CaSnO3 (calcium stannate) in Pm-3m, on the lattice of PbSnO3
functional: HSE06@PBE
calculated energy band gap: 3.00 eV
measured: unstrained CaSnO3 (perovskite, Pnma): optical gap = 4.44 eV